Simulation summary

CuYCaS3 (P21/m) was studied in r2SCAN shifted to the HSE06 gap, where its static refractive index n(0) equals 2.42, its high-frequency dielectric constant equals 5.86, its refractive index n (λ = 589 nm) equals 2.58, its optical anisotropy Δn in the long-wavelength limit equals 0.080, its Δn(589 nm) equals 0.118 and its E_onset (direct absorption, α = 1/μm) equals 2.42 eV.
Within r2SCAN+rVV10, UFr2Te4 (I4/mmm) is found to have a number of electrons in occupied 6d states per U atom of 2.9, a number of electrons in occupied 5f states per U atom of 2.9, a band center ε_5f − E_F of occupied U states of -1.04 eV, a number of electrons in occupied 5s states per Te atom of 1.7, a band center ε_5s − E_F of occupied Te states of -10.27 eV and a number of electrons in occupied 5p states per Te atom of 4.4.
AuCeBr6 (C2/m) was studied in r2SCAN+rVV10, where its m_e* at 3° from c equals 1.8 mₑ and its electron m* (∥ b) equals 3.2 mₑ.
AgCu2Sc (Fm-3m) was studied in r2SCAN, where its Cu–Ag nearest-neighbor distance equals 2.71 angstrom and its Sc–Cu nearest-neighbor distance equals 2.71 angstrom.